Computed values

Q: What does r2SCAN give for orthorhombic Pd₄Pt₃Cu₄ (Immm, No. 71)?
A: The centre of the filled Cu d states is -2.20 eV.